Calculated properties

[HISS] Si vacancy with 2 N in place of 2 C beside it near the interface of nitrided SiO2 on the polar faces of 4H-SiC, 3.2 Å into 4H-SiC from interface 1, Si face (0001) of 4H-SiC against nitrided SiO₂ (remark: one site in one model; shallow levels aren't counted; a broken-symmetry spin state): trap charge state in equilibrium with EF at Ev of 4H-SiC = 0.00 e, stable charge state at the CBM of 4H-SiC = -2 e